Calculated properties

| Crystal | Space group | Method | Result |
|---|---|---|---|
| Cr1 Rh1 V4 | P-4m2, No. 115 | r2SCAN | formation energy from the elements -0.18 eV/atom |
| Co12 P7 Pr2 | P-6, No. 174 | r2SCAN | theoretical density 7.72 g cm⁻³; energy relative to competing phases 12 meV atom⁻¹; N(EF) 0.39 per eV per atom |